Calculated properties

We ran DFT-PBE on CdPbSe2 (space group R-3m) and found that its electron effective mass is 0.20 electron masses. We ran DFT-PBEsol on SnGe2SiO8 (space group C2/m) (+1% axial strain along [001] at fixed cross-section) and found that its electron effective mass is 0.25 electron masses. When AlGa2N3 (space group Immm) (uniaxial strain ε = -1% along [001]) is calculated with DFT-r2SCAN, the electron effective mass is 0.30 electron masses. When In2Al4PAs5 (space group Cm) is calculated with DFT-PBEsol, the electron effective mass is 0.10 electron masses. We ran DFT (LDA) on Na3SbSeS3 (space group R3m) (remark: doubtful) and found that its electron effective mass is 0.71 electron masses. We ran DFT-r2SCAN on ZrTiO4 (space group Cmmm) (-1% biaxial strain in the (001) plane) (remark: doubtful) and found that its electron effective mass is 0.97 electron masses. When a 2D sheet of ZnCdF4 (+3.6% uniaxial strain along the shortest lattice vector) is calculated with DFT-PBEsol, the electron effective mass is 0.55 electron masses. When KH2PO3Te (space group Cm) (uniaxial strain ε = +1.2% along [010]) is calculated with DFT-r2SCAN, the electron effective mass is 0.67 electron masses. We ran GFN1-xTB (tight binding) on B5NP4 (space group Cm) (-3% axial strain along [010] at fixed cross-section) and found that its electron effective mass is 0.61 electron masses. When As5P3O12 (space group P1) is calculated with r2SCAN+D3(BJ), the electron effective mass is 1.12 electron masses. We ran DFT-PBEsol on pyrochlore Ti2Lu2O7 (under 4 GPa) and found that its electron effective mass is 0.93 electron masses. When Hf2N2O (space group P-3m1) is calculated with TPSS, the electron effective mass is 0.52 electron masses. We ran DFT-r2SCAN on HfZr2SiO8 (space group Cmmm) and found that its electron effective mass is 0.83 electron masses. We ran DFT-PBEsol on Ge3Si3N8 (space group P-6) (-1.5% (0001) biaxial strain) and found that its electron effective mass is 0.38 electron masses. When HfSiO4 (space group Cmmm) is calculated with SCAN, the electron effective mass is 0.56 electron masses. In experiments on C (diamond, Fd-3m) at ambient pressure, the electron mass is 0.386 m_e (single crystal, conductivity, time-resolved cyclotron resonance). We ran DFT (LDA) on lonsdaleite (C) (space group P63/mmc) (at 8 GPa) and found that its electron effective mass is 0.37 electron masses. We ran rev-vdW-DF2 on orthorhombic GeS (+2.4% (100) biaxial strain, out-of-plane dimension fixed) and found that its electron effective mass is 0.30 electron masses. When In2SrP2 (space group P6_3/mmc) (uniaxial strain ε = +1.5% along [0001]) is calculated with DFT-PBE, the electron effective mass is 0.07 electron masses. We ran DFT-PBEsol on TiZr2HfO8 (space group I-42m) (uniaxial strain ε = -1.5% along [100]) and found that its electron effective mass is 2.98 electron masses. When TaSbO5 (space group P2/m) is calculated with DFT-PBE, the electron effective mass is 0.29 electron masses. We ran DFT-PBE on La2ScAlO6 (space group I4/m) (+1% biaxial strain in the (001) plane) and found that its electron effective mass is 0.71 electron masses. When LaBaAlTiO6 (space group F-43m) (on the lattice of LaPbAlTiO6) is calculated with DFT-r2SCAN (remark: doubtful), the electron effective mass is 1.57 electron masses. When Al8As7Sb (space group Pm) (+2.4% axial strain along [010] at fixed cross-section) is calculated with DFT-PBEsol, the electron effective mass is 0.15 electron masses. In the lab, Si3N4 (amorphous) shows an electron mass of 0.5 m_e (film, approximate value). We ran DFT-PBE on alpha-Si3N4 (-1.5% (0001) biaxial strain) and found that its electron effective mass is 0.71 electron masses. We ran DFT (LDA) on AlH3 (space group R-3c) (-2.4% biaxial strain in the (0001) plane, other dimensions held) and found that its electron effective mass is 0.32 electron masses. We ran SCAN on Li4TeSeO8 (space group Amm2) and found that its electron effective mass is 0.72 electron masses. We ran DFT-PBE on cubic SnK2Cl6 (space group Fm-3m) and found that its electron effective mass is 0.52 electron masses. We ran rev-vdW-DF2 on H12CuSnN2O6 (space group P-1) (+3% biaxial strain in the (100) plane, other dimensions held) (remark: doubtful) and found that its electron effective mass is 3.36 electron masses. We ran DFT-PBEsol on PdFeAs2Se2 (space group P2_1) (remark: doubtful: the gap is so narrow that the bands may be inverted) and found that its electron effective mass is 0.31 electron masses. When Ga2BAl3N6 (space group P31m) (+2% (0001) biaxial strain) is calculated with DFT-PBEsol, the electron effective mass is 0.28 electron masses. We ran DFT-PBEsol on ZnSiO3 (space group Imm2) (-2% (010) biaxial strain) and found that its electron effective mass is 0.36 electron masses. We ran DFT-PBE on rhombohedral AlBiO3 and found that its electron effective mass is 0.41 electron masses.